Simulation summary

According to r2SCAN, CdLi4N2 (C2/m, #12) (+2.4% (0001) biaxial strain, out-of-plane dimension fixed) has a harmonic average of the effective mass of holes over crystal directions of 1.206 m₀, a median optical excitation energy of 4.061 eV, a strain energy E_s of 5.063 meV atom⁻¹ and a mean in-plane stress σ_∥ (positive = tensile) of 3.598 GPa.
According to r2SCAN, ordered CsRbAgP0.5As0.5 (Pm, #6) has a harmonic average of the effective mass of holes over crystal directions of 1.610 m₀.